Calculated properties

We ran r²SCAN+rVV10 on wz-AlN:Ca,Hf with 16.7% Ca and 16.7% Hf as percentages of all cation sites ((0001)-oriented film at 0% biaxial strain, single Al32Ca8Hf8N48 special quasirandom structure) and found that its theoretical density is 4.693 g/cm3, its effective polar phonon frequency perpendicular to c is 564 1/cm and its effective polar phonon frequency along c is 471 1/cm.
When the product complex of the gas-phase silylation Sc(MeCp)3 + SiH4 → Sc(MeCp)2(SiH3) + MeCpH (singlet; MeCpH: 1-methylcyclopentadiene) is calculated with PW6B95-D3(BJ)//ωB97X-D3(BJ) (remark: not checked against measurements), the ΔH(298 K) relative to separated reactants is 49.9 kJ mol⁻¹.
When a C substitutional on O in rock-salt MgO is calculated with hybrid DFT (HSE06) (remark: the host's gap may be too narrow), the (+4/+1) level relative to the valence band maximum is 1.80 eV, the (+4/+1) level's depth below the conduction band minimum is 4.74 eV, the (+1/0) level relative to the valence band maximum is 2.45 eV, the (+1/0) level's depth below the conduction band minimum is 4.09 eV, the (0/-1) level relative to the valence band maximum is 3.73 eV and the (0/-1) level's depth below the conduction band minimum is 2.81 eV.
When an inhibitor layer of diethyl disulfide (bound by Et2S2 → 2 C2H5S*) on bare Mo(110) slab (simulation cell cross-section 1.54 nm²) is calculated with r²SCAN+rVV10 (remark: this method missed its lab check on layers' densities and losses), the reaction energy per molecule for raising the grafting density from 0 to 0.7 nm⁻² is -5.86 eV, the reaction energy per molecule for raising the grafting density from 0.7 to 1.3 nm⁻² is -5.68 eV, the reaction energy per molecule for raising the grafting density from 1.3 to 2 nm⁻² is -5.39 eV, the reaction energy per molecule for raising the grafting density from 2 to 2.6 nm⁻² is -4.63 eV and the reaction energy per molecule for raising the grafting density from 2.6 to 3.3 nm⁻² is -3.17 eV.